According to DFT-PBEsol, AgInGeTe₄ in I4̄ has a c33 of 35.19 GPa, a c44 of 19.60 GPa, a highest zone-center phonon frequency of the computed cell of 221.5 cm^-1, a VRH Poisson's ratio of 0.294, a vL (polycrystal) of 2.675 km s⁻¹ and a transverse sound velocity vt of the polycrystalline aggregate of 1.445 km s⁻¹.
At the DFT-PBEsol level, Hf3PtCu2 in P4/mmm shows a c33 of 186.8 GPa, a c44 of 54.48 GPa, a directionally averaged bare plasma frequency of 3.721 eV, an unscreened plasma energy in the basal plane of 3.941 eV, a Drude ħω_p (c-axis component) of 3.236 eV and a (ρλ)_avg over directions of 12.03 10⁻¹⁶ Ω m².
According to rVV10, SnB2O3Cl2 in P31m has a c33 of 115.6 GPa, a c44 of 29.54 GPa and a VRH Poisson's ratio of 0.294.
According to DFT-HSE06, Ti₄GaSi in I422 has a c33 of 305.7 GPa, a c44 of 119.5 GPa, a VRH Poisson's ratio of 0.219, a vL (polycrystal) of 7.397 km s⁻¹, a transverse sound velocity vt of the polycrystalline aggregate of 4.436 km s⁻¹ and an elastic-constant Debye temperature TD of 581.8 K.
At the DFT-PBEsol level, TiRhGa in P6₃/mmc shows a c33 of 320.4 GPa, a c44 of 34.24 GPa, a directionally averaged bare plasma frequency of 4.871 eV, an unscreened plasma energy in the basal plane of 4.438 eV, a Drude ħω_p (c-axis component) of 5.639 eV and a (ρλ)_avg over directions of 10.24 10⁻¹⁶ Ω m².
At the DFT-PBEsol level, Hf₂In in P6₃/mmc shows a c33 of 226.7 GPa, a c44 of 49.27 GPa, a highest zone-center phonon frequency of the computed cell of 176.8 cm^-1, a VRH Poisson's ratio of 0.304, a vL (polycrystal) of 3.863 km s⁻¹ and a transverse sound velocity vt of the polycrystalline aggregate of 2.048 km s⁻¹.
According to DFT-PBEsol, V₂Cu₃Ir₃ in P6̄m2 has a c33 of 467.7 GPa, a c44 of 91.17 GPa, a VRH Poisson's ratio of 0.304, a vL (polycrystal) of 5.510 km s⁻¹, a transverse sound velocity vt of the polycrystalline aggregate of 2.922 km s⁻¹ and an elastic-constant Debye temperature TD of 415.3 K.
At the DFT-PBEsol level, Sc₂PbSnO₆ in R3̄ shows a c33 of 213.4 GPa, a c44 of 48.74 GPa, a VRH Poisson's ratio of 0.307, a vL (polycrystal) of 5.916 km s⁻¹, a transverse sound velocity vt of the polycrystalline aggregate of 3.122 km s⁻¹ and an elastic-constant Debye temperature TD of 430.7 K.
According to DFT-PBEsol, HfZrN₂O in I4mm has a c33 of 272.8 GPa, a c44 of 19.29 GPa, a VRH Poisson's ratio of 0.383, a vL (polycrystal) of 5.983 km s⁻¹, a transverse sound velocity vt of the polycrystalline aggregate of 2.604 km s⁻¹ and an elastic-constant Debye temperature TD of 338.4 K.
According to DFT-PBEsol, Ta₂TiVN₄ in P4mm has a c33 of 449.1 GPa, a c44 of 105.4 GPa, a VRH Poisson's ratio of 0.302, a vL (polycrystal) of 6.882 km s⁻¹, a transverse sound velocity vt of the polycrystalline aggregate of 3.664 km s⁻¹ and an elastic-constant Debye temperature TD of 569.5 K.
According to rev-vdW-DF2, Sn3Ge2Pb in I-4m2 has a c33 of 53.33 GPa, a c44 of 24.23 GPa, a VRH Poisson's ratio of 0.272, a vL (polycrystal) of 3.249 km s⁻¹, a transverse sound velocity vt of the polycrystalline aggregate of 1.819 km s⁻¹ and an elastic-constant Debye temperature TD of 186.7 K.
At the DFT-r2SCAN level, Zr₂N₂O in I4/mmm shows a c33 of 275.8 GPa, a c44 of 18.42 GPa, a VRH Poisson's ratio of 0.382, a vL (polycrystal) of 7.077 km s⁻¹, a transverse sound velocity vt of the polycrystalline aggregate of 3.095 km s⁻¹ and an elastic-constant Debye temperature TD of 398.3 K.
According to DFT-PBEsol, Li7O2Cl3 in I4/mmm has a c33 of 85.39 GPa, a c44 of 33.14 GPa, a VRH Poisson's ratio of 0.224, a vL (polycrystal) of 6.644 km s⁻¹, a transverse sound velocity vt of the polycrystalline aggregate of 3.961 km s⁻¹ and an elastic-constant Debye temperature TD of 565.0 K.
According to DFT-PBEsol, HfTi4VN6 in P3m1 has a c33 of 508.5 GPa, a c44 of 226.3 GPa, a VRH Poisson's ratio of 0.237, a vL (polycrystal) of 8.670 km s⁻¹, a transverse sound velocity vt of the polycrystalline aggregate of 5.088 km s⁻¹ and an elastic-constant Debye temperature TD of 792.7 K.
At the DFT-r2SCAN level, MgSnN₂ in I4̄2d shows a c33 of 185.3 GPa, a c44 of 103.9 GPa, a VRH Poisson's ratio of 0.293, a vL (polycrystal) of 6.601 km s⁻¹, a transverse sound velocity vt of the polycrystalline aggregate of 3.573 km s⁻¹ and an elastic-constant Debye temperature TD of 493.3 K.
At the DFT-PBEsol level, Y4MgAg in P4/mmm shows a c33 of 47.30 GPa, a c44 of 37.97 GPa, a directionally averaged bare plasma frequency of 2.857 eV, an unscreened plasma energy in the basal plane of 3.290 eV, a Drude ħω_p (c-axis component) of 1.685 eV and a (ρλ)_avg over directions of 13.98 10⁻¹⁶ Ω m².